DFT results

Formula, Symmetry, Method, Remark, ΔH_f [eV per atom]
rhombohedral GaLaO3, R-3c, DFT (PBEsol), doubtful: it includes the strain energy of another functional's geometry, -2.8
Ni8SnGeSi6, Amm2, rSCAN, doubtful: it includes the strain energy of another functional's geometry, -0.3